Formula, Space group, System, Theory, Remark, Calculated E_gap [eV], measured
Mn6Ge2P, P-62m, -, HSE, -, 0.0, -
SrIn2P2, R-3m, -, HSEsol, -, 0.7, -
(100) ordered HgSe0.5Te0.5 surface, P-4m2, 6.7 Å thick film, HSE, -, 1.2, -
manganese palladium oxide (MnPdO4), C2/m, -, HSE, not the ground state, 2.6, -
Sc4PtNi2Au, R-3m, "(10-10) surface, 6.6 Å film", HSE03, -, 0.0, -
Bi2Sb4SeTe8, C2/m, "sheet, 2 layers", rVV10, -, 0.4, -
RbZnI3, C2/m, "(001) surface, 11.7 Å film", r²SCAN, -, 3.9, -
Au-Ag-Zn compound Au2AgZn4, R-3m, -, HSE12s, -, 0.0, -
Cu-Zn compound Cu7Zn2, -, "(10-10)-oriented film, ca. 12 Å thick, outermost copper exchanged for nickel", HSE, -, 0.0, -
Ag-Cu-In compound Ag2Cu2In, R-3m, -, GGA-PBEsol, -, 0.0, -
indium selenide (In3Se4), R-3m, "2D form, 2-layer", PBEsol+D3(BJ), -, 0.0, "In3Se4 (phase not stated): optical gap = 0.55 eV (approximate, self-doped n-type)"
(010) SnIn2TeO8 surface, Cmmm, 3.5 Å thick film, HSE12s+SOC, -, 2.7, -